Task: estimate the PET-MAD-S 1.6 (machine-learned potential) result for BiSbO4 in No. 88 (lattice parameters set to BiVO4 values).
Answer: lowest optical phonon at the zone centre (negative if imaginary) 26.08 cm⁻¹